compound; system; functional; remark; result
a 3-atom Al cluster on Pt(111); lowest form found, unreacted with the surface; DFT-PBEsol; the same calculation in r2SCAN+rVV10 missed its lab check; "cluster binding energy per atom vs. separated adatoms on the surface (positive = bound) -0.07 eV; detachment energy of one atom to an isolated adatom -0.10 eV; excess energy per atom relative to the bulk metal -1.31 eV; mean adsorption energy per atom relative to free atoms (positive = exothermic) 5.11 eV"
gaseous RuS2; name: ruthenium disulfide; ωB97M-V//ωB97X-D3(BJ); a ground state's spin is unsure; electronic energy of the quintet relative to the triplet 0.10 eV
gaseous TeBr3; name: tellurium tribromide; ωB97X-D3(BJ); -; "length of the shortest bond between central Te and ligand Br 2.437 Å; longest Te–Br distance from the central atom to a ligand 2.564 Å; θ_min(Br–Te–Br) 92 degrees; maximum bond angle θ(Br-Te-Br) 148 degrees"
the aqueous cleavage of the Ge-Si bond of GeH2(OH)-SiH3 (a cluster model of SiGe) by OH⁻; 3 further explicit waters, etchant at 1 mol/L, associative path; r2SCAN-D4/SMD//B3LYP-D4; this method missed its lab check; relative free energy of the product complex (PC) at 25 °C, with the sum of the isolated reactants set to zero -7.1 kJ/mol
hydroxylated monoclinic HfO2(-111) with 2.3 × 10¹⁴ terminal and 2.3 × 10¹⁴ bridging OH cm⁻², after adsorbing 0.8 × 10¹⁴ HCl cm⁻²; removal of one surface atom as H2O(g), 1.31 nm² surface cell; HSE06//r2SCAN+rVV10; "not checked against measurements; an upper bound"; energy of removal at the most favourable site found, using surface ligands where any are needed 1.19 eV
otherwise bare GaN(10-10) surface under −3.0% biaxial strain; reaction CH3* + H* → CH4(g) (recombinative desorption) at two bonded surface atoms (Ga-CH3 and N-H), 1.24 nm² surface cell; r2SCAN+rVV10; -; "TS distance between the C and H atoms that become bonded 1.38 Å; TS bond length of the Ga–C bond that is cleaved 2.18 Å; TS bond length of the N–H bond that is cleaved 1.45 Å; lower bound on the magnitude of the imaginary frequency at the transition state 1537 cm⁻¹"
hydroxylated (0001) surface of α-Al2O3 with a bridging OH density of 15.3 nm⁻²; "C atom (in a molecule with no bond to the surface; bonded to 3 H and C; one of 2 alike) of intact adsorbed iPrOH, coverage = 0.73/nm2"; PBEsol ΔSCF on r2SCAN+rVV10 geometries; not checked against measurements; core-level C 1s binding-energy shift (relative to C bonded to 3 H and C in gaseous iPrOH) -1.00 eV
the aqueous cleavage of the Si-N bond of Si(NH2)2(OH)-NHSiH3 (a cluster model of silicon nitride) by H2F3⁻; 3 further explicit waters, etchant at 1 mol/L, associative path; ωB97M-V/C-PCM//B3LYP-D4; "this method missed its lab check; in ωB97M-V/SMD it lies below a neighboring minimum, so is no barrier from that side"; Gibbs free energy change at 25 °C from the separated reactants to transition state 4 (H-transfer step) -21.0 kJ/mol
substitutional Hg at the Σ5(210)[001] symmetric tilt grain boundary in fcc Al; one Hg atom per 0.18 nm² of GB area, tension normal to the GB at 0 K, lateral lattice parameters fixed, 32-site bicrystal, minimum width 4.0 Å, GB spacing 15 Å; RPBE; not checked against measurements; relative change in theoretical tensile strength from the clean GB -45.5 %
N on O's site in amorphous In-Ga oxide (In:Ga = 1:2); mean over 3 sites with 1 In + 3 Ga around the defect's anion, Fermi level at the conduction band minimum, against ½N2 and ½O2; DFT-HSE06; "a learned potential made the glass; not checked against measurements, and a related check on crystals missed"; defect formation energy, q = -1 3.49 eV
substitutional nitrogen impurity (N_O) in amorphous In-Ga-Zn-O of composition In:Ga:Zn = 1:1:4; O site originally coordinated by four Zn atoms at 1.94, 1.99, 2.01 and 2.02 Å; DFT-HSE06; "a learned potential made the glass; not checked against measurements, and a related check on crystals missed; the RPA puts such levels lower in energy; one site in one model; may include the glass's own relaxation; includes a lasting rearrangement of the glass"; trap depth E_c − E_t (+/-) 0.74 eV
melt-quenched amorphous InGaZnO4 (quench rate 270 K/ps); "O atom (bonded to 2 In, 1 Ga and 1 Zn; 2.80 Å from the defect) at interstitial H (charge -1; as H on metal; nearest metals Zn at 1.6 Å, In at 1.9 Å, Zn at 2.9 Å, In at 3.1 Å and Ga at 3.2 Å)"; DFT-r2SCAN; "not checked against measurements; a learned potential made the glass; usually not the lowest form at this charge; without the cell's charged background, about 0.2 eV higher per unit of positive charge; with the core hole its sign may differ"; "O 1s BE shift (initial state only) vs. mean O BE of the defect-free film 0.20 eV; initial-state contribution to the O 1s binding energy shift, referenced to the same atom with no defect present -0.02 eV"
CH4 on a fluorinated bixbyite Y2O3(111) slab with 3.1 F in bridging sites per nm²; molecular adsorption, coverage 0.52 nm⁻²; ωB97M-V//r2SCAN+rVV10; not checked against measurements; energy of adsorption, negative when adsorption is favorable -0.32 eV
sandwich of non-crystalline HfO2 between TiN(001) slabs (oxygen content raised by 5.2 atoms per nm²); "interstitial H (3.2 Å into the electrode from the electrode's outer plane; nearest its centre are H at 0.0 Å, Ti at 1.8 Å and Ti at 1.8 Å) in a stack"; PBEsol on r2SCAN geometries; "atoms' shifts narrowly missed their lab check; one small model of the interface; the stack has a lower, rebuilt form"; "mean initial-state Ti 2p core-electron binding energy shift (ΔCEBE) induced by the defect on 3 atoms lying 1.8 Å from its centre, the lower in value of 2 classes at that radius -0.02 eV; change in Ti 2p binding energy on introducing the defect (initial-state model, single atom, higher in value of 2 kinds of site 1.8 Å from the defect centre) 0.03 eV; initial-state shift in the 1s binding energy of one nitrogen atom caused by the defect centered 1.9 Å away -0.01 eV; defect-induced initial-state N 1s binding-energy shift averaged over 3 atoms 2.0 Å from the defect center 0.00 eV; initial-state shift in the 1s binding energy of one nitrogen atom caused by the defect centered 3.4 Å away -0.01 eV; defect-induced initial-state N 1s binding-energy shift averaged over 5 atoms 3.5 Å from the defect center -0.01 eV"
TS2 for Si–O cleavage in Si(OSiH3)2(OH)-OSiH3 (SiO2 cluster model) by F⁻ in water; "3 further explicit waters, etchant at 1 mol/L, associative path; at this point: Si-O breaks"; B3LYP-D4/C-PCM; -; "distance between the central Si and the leaving O 2.392 Å; imaginary frequency magnitude 168 cm⁻¹"
gaseous AsH2(OiPr); name: isopropoxyarsine; binary-encounter-Bethe (BEB) theory on Hartree-Fock orbitals with an ωB97M-V threshold; not checked against measurements; "Maxwellian-averaged ionization rate coefficient at an electron temperature of 2 eV 2.6e-16 m³/s; Maxwellian-averaged ionization rate coefficient at an electron temperature of 3 eV 2.3e-15 m³/s; Maxwellian-averaged ionization rate coefficient at an electron temperature of 5 eV 1.6e-14 m³/s; Maxwellian-averaged ionization rate coefficient at an electron temperature of 10 eV 8.9e-14 m³/s"